Q: What does GGA-PBE give for a sheet of WReS4?
A: The work function Φ is 4.34 eV.